Calculated properties

[HSE06] La₂ScFeO₆ (space group P4/mmm): theoretical electronic band gap = 0.00 eV
[HSE06] Na2Sb2O3S3 (space group R3): theoretical electronic band gap = 0.00 eV